formula; symmetry; method; result
Ge3 In1 Sr2 Zn4; #115; DFT (r2SCAN); "number of electrons in occupied 4s states per Ge atom 1.7; occupied Ge 4s band centre relative to EF -8.66 eV; number of electrons in occupied 4p states per Ge atom 3.9; occupied Ge 4p band centre relative to EF -2.82 eV"
As4 Mo5; #87; DFT (r2SCAN); "number of electrons in occupied 4d states per Mo atom 5.4; occupied Mo 4d band centre relative to EF -3.06 eV; number of electrons in occupied 4s states per As atom 1.5; occupied As 4s band centre relative to EF -12.00 eV; number of electrons in occupied 4p states per As atom 3.3; occupied As 4p band centre relative to EF -4.34 eV"
Ba2 Ga5 Ru2; #123; DFT (r2SCAN); "number of electrons in occupied 4p states per Ga atom 2.1; occupied Ga 4p band centre relative to EF -2.23 eV"
B2 Ni7 Yb3; #194; DFT (r2SCAN); "number of electrons in occupied 5d states per Yb atom 2.2; occupied Yb 5d band centre relative to EF -2.89 eV; number of electrons in occupied 4f states per Yb atom 13.6; occupied Yb 4f band centre relative to EF -0.62 eV; number of electrons in occupied 3d states per Ni atom 8.8; occupied Ni 3d band centre relative to EF -2.13 eV"